compound	case	theory	remark	nuclear quadrupole coupling constant C_Q of ¹⁷O [MHz]	quadrupolar asymmetry parameter η_Q
a-InGaZnO4 cooled at a rate of 270 × 10¹² K/s	O atom (bonded to 2 Ga and 1 Zn; 2.59 Å from the defect) at interstitial H (charge +1; as a hydroxyl; nearest metals Ga at 2.6 Å, Zn at 2.7 Å, In at 2.7 Å, In at 3.0 Å and In at 3.0 Å)	DFT-r2SCAN	such values missed their lab check; a learned potential made the glass; includes a lasting rearrangement of the glass	4.96	0.69